Ba3Tb2IrO9 [P-3m1] was studied in DFT (r2SCAN), where its ΔEf equals -2.80 eV/atom.
C12H10CuN2O8 [P-1] was studied in r2SCAN+rVV10, where its number of 2p electrons per nitrogen atom in filled states equals 3.5, its VBM-referenced center of mass of the occupied N 2p partial DOS equals -5.09 eV, its number of 1s electrons per hydrogen atom in filled states equals 0.5, its VBM-referenced center of mass of the occupied H 1s partial DOS equals -7.06 eV, its number of 3d electrons per copper atom in filled states equals 9.2 and its VBM-referenced center of mass of the occupied Cu 3d partial DOS equals -2.20 eV.